Hf4Cu4Sn2Si2As3P in Fmm2 by HSE (remark: doubtful: it includes the strain energy of another functional's geometry) -> mixing energy relative to Hf₂Cu₂SnSiAs₂ and Hf₂Cu₂SnSiP₂ in the P4̄m2 structure 2.940 meV atom⁻¹
ordered HfCuSn₀.₅Si₀.₅As₀.₂₅P₀.₇₅ in Fmm2 by GGA-PBEsol -> mixing energy relative to Hf₂Cu₂SnSiAs₂ and Hf₂Cu₂SnSiP₂ in the P4̄m2 structure 3.067 meV atom⁻¹